r2SCAN meta-GGA gives Co at a substitutional site (Co_Si) in Si (net charge +1 e) a displacement of Co from the lattice site of 0.00 Å.